Calculated properties

| compound | space group | case | theory | remark | energy of formation [eV] |
|---|---|---|---|---|---|
| rhombohedral C2SiW | #160 | neutral vacant C site (Va_C) (3-fold site), 28-atom simulation cell, with respect to the elemental phases | revPBE | doubtful: it includes the strain energy of another functional's geometry | 1.21 |
| rhombohedral GeSSnTe | #160 | neutral vacant Te site (Va_Te), 28-atom simulation cell, with respect to the elemental phases | PET-OMat-S (machine-learned potential) | doubtful: it includes the strain energy of another functional's geometry | 1.68 |
| monoclinic Ge2N4Si | #11 | neutral vacant Ge site (Va_Ge) (site 2 of 2), 28-atom simulation cell, with respect to the elemental phases | AM05 | doubtful: it includes the strain energy of another functional's geometry | 9.03 |
| trigonal ordered W0.25Mo0.75N | #164 | neutral vacant Mo site (Va_Mo) (site 2 of 2), 32-atom simulation cell, with respect to the elemental phases | r²SCAN | - | -0.08 |
| orthorhombic Cl6Cs2GeHg | #38 | neutral vacant Cl site (Va_Cl) (next to 1 Ge and 1 Hg), 30-atom simulation cell, with respect to the elemental phases | PBE | doubtful: it includes the strain energy of another functional's geometry | 1.47 |
| wurtzite CdS | P63mc | neutral F interstitial, 36-atom cell, Cd-rich | PBEsol | - | -1.22 |
| zinc-blende aluminum antimonide | - | neutral vacant Sb site (Va_Sb), 32-site supercell, μ_Al at the Al-rich limit | vdW-DF | doubtful: it includes the strain energy of another functional's geometry | 2.70 |
| rhombohedral ordered AlTe0.5Se0.5 | #160 | neutral vacant Se site (Va_Se), 28-atom simulation cell, with respect to the elemental phases | PET-OMAD-S+D3(BJ) (machine-learned potential) | - | 3.64 |
| rhombohedral LiNaNb2O6 | #146 | neutral antisite Na on the Li sublattice (Na_Li), 40-atom simulation cell, with respect to the elemental phases | vdW-DF-cx | doubtful: it includes the strain energy of another functional's geometry | 0.55 |
| orthorhombic ordered Ga0.25Al0.75N | #31 | neutral vacant Al site (Va_Al) (site 2 of 3), 32-atom simulation cell, with respect to the elemental phases | MACE-MPA-0 (machine-learned potential) | - | 8.04 |
| monoclinic Ga2S3 | Cc | neutral S vacancy (site 2 of 3), 30-atom cell, Ga-rich | PET-OMat-S (machine-learned potential) | - | 1.59 |
| monoclinic ordered Ge0.5Si0.5O2 | #4 | neutral vacant O site (Va_O) (site 3 of 4), 24-atom simulation cell, with respect to the elemental phases | PBE+D3 | doubtful: it includes the strain energy of another functional's geometry | 3.77 |